crystal	space group	case	method	result
In2AlP3	P-3m1	-2% biaxial strain in the (0001) plane	r²SCAN	length of lattice vector a 3.706 Å; lattice parameter c 9.445 Å; mass density 5.165 g/cm³; mean nearest-neighbour distance 2.622 Å; minimum first-shell coordination distance d_min of Al 2.544 Å; maximum distance from Al to its first-shell neighbors 2.544 Å
HfMoGe	Pnma	-	r²SCAN	length of lattice vector a 6.978 Å; lattice parameter b 3.531 Å; lattice parameter c 8.315 Å; mass density 11.25 g/cm³; mean nearest-neighbour distance 2.624 Å; minimum first-shell coordination distance d_min of Mo 2.559 Å
KRb₂VO₄	No. 121	P = 2.5 GPa	r²SCAN	length of lattice vector a 6.737 Å; lattice parameter c 6.763 Å; mass density 3.516 g/cm³; mean nearest-neighbour distance 2.085 Å
BeCdSe2	P-4m2	+0.5% biaxial strain in the (001) plane	r²SCAN	length of lattice vector a 3.935 Å; lattice parameter c 5.845 Å; mass density 5.125 g/cm³; mean nearest-neighbour distance 2.378 Å; minimum first-shell coordination distance d_min of Cd 2.627 Å; maximum distance from Cd to its first-shell neighbors 2.627 Å